| Formula | Symmetry | Case | Method | Remark | VBM depth below vacuum [eV] |
|---|---|---|---|---|---|
| GaIn2NSb2(11-20) surface | P3m1, trigonal | 10.3 Å thick film | HSE06 | doubtful: this k-mesh is coarse for a metal | 4.64 |
| IrSeSn(100) surface | P21/c, monoclinic | 11.8 Å thick film | mTASK | - | 3.91 |
| SnZnO2 | Pm | (010) surface, 15.3 Å film | r2SCAN+rVV10 | - | 4.52 |
| Mg2TaN3 | C2/c | (110) surface, 9.9 Å film | HLE17 | - | 5.31 |
| AgGaS4Zn2 | - | thin (100)-oriented layer, thickness ≈ 11 Å, indexed as {110} in the underlying tetragonal cell, Te substituted for the outermost S | HISS+SOC | - | 6.10 |
| GdS2(001) surface | P21/c, monoclinic | 11.6 Å thick film | HSE06 | - | 5.58 |
| AuI7Pb2(100) surface | P-1, triclinic | 4.3 Å thick film | PBEsol+D3(BJ) | - | 5.72 |
| KNa2P | Pmmn | (100) surface, 9.8 Å film | r2SCAN | - | 3.13 |
| MgZnTe2 | - | (110) film, about 11 Å thick, with S for the outermost Te | HISS | - | 6.20 |
| InNbO4 | P2/c | (010) surface, 5.8 Å film | SCAN+rVV10 | - | 7.50 |
| Mo4S10W | Cm, monoclinic | two-dimensional crystal, 1L | optB88-vdW | - | 5.92 |
| SSeSn | P2/m, monoclinic | two-dimensional crystal, 1L | TASK | - | 6.60 |